Computed values

r2SCAN+U predicts that CoV2O6 (C2/c) has a quadrupole coupling size (V) of 4.83 MHz and a highest NQR line (V) of 1.02 MHz.

r2SCAN+rVV10 shifted to the HSE06 gap predicts that C₄H₆N₄O₈ (P1̄) has a refractive index at long wavelengths of 1.69, an electronic permittivity of 2.84, a refractive index at 589 nm of 1.71, a birefringence at long wavelengths of 0.067, a birefringence at 589 nm of 0.073 and a Abbe number of 35.